Calculated properties

Rh(acac)3* → Rh(acac)2* + acac* on Al-precovered Rh(111) (11.4 Al/nm²), 1.57 nm² cell, acac: acetylacetonate; RPBE//rev-vdW-DF2 (remark: the layer has a lower arrangement that the search missed; the barrier may be far too high, as the path may not begin at the reactant's lowest pose; the search may have missed a lower arrangement of the layer; the path may rise further; only an estimate, as no saddle converged; further bonds break past the saddle); transition-state energy relative to the gas-phase reactant: 0.73 eV
adsorbed (CH₃)₂NNH₂ splitting into adsorbed N(CH₃)₂ and NH₂ on Mo(110) predosed with 1.7 PhEt per nm², 1.75 nm² cell, PhEt: ethylbenzene; r2SCAN+rVV10//rev-vdW-DF2 (remark: the same calculation in rev-vdW-DF2 missed its lab check on clean surfaces' barriers; the search may have missed a lower arrangement of the layer; any barrier to entering the layer is left out); transition-state energy relative to the gas-phase reactant: -0.92 eV
reaction Ru(chd)(CO)3* → Ru(cyclo[CH2CHCHCHCHCH])(CO)3* + H* on Ru(10-15) precovered with 11.8 H per nm², 1.69 nm² cell, chd: 1,3-cyclohexadiene; RPBE//rev-vdW-DF2; transition-state energy relative to the gas-phase reactant: 1.61 eV
reaction (CH3)2NNH2* → N(CH3)2* + NH2* on Ir(111) precovered with 1.9 (MeCp) per nm², 1.61 nm² cell; r2SCAN+rVV10//rev-vdW-DF2 (remark: the same calculation in rev-vdW-DF2 missed its lab check on clean surfaces' barriers; any barrier to entering the layer is left out); transition-state energy relative to the gas-phase reactant: -1.31 eV
the reaction CuI* → Cu* + I* on Al-terminated θ-CuAl2(001) precovered with 21.9 Cu per nm², 1.46 nm² cell; RPBE//rev-vdW-DF2 (remark: the layer has a lower arrangement that the search missed; the barrier may be far too high, as the path may not begin at the reactant's lowest pose; the surface itself rearranges; counts from the reactant's rearranged layer; the top may be too high, as its layer is in a higher form than the reactant's; the layer is metastable; the top lies below the separated reactants or products); transition-state energy relative to the gas-phase reactant: -1.62 eV; difference in gas-referenced transition-state energy between the covered and clean surfaces (covered − clean): 0.51 eV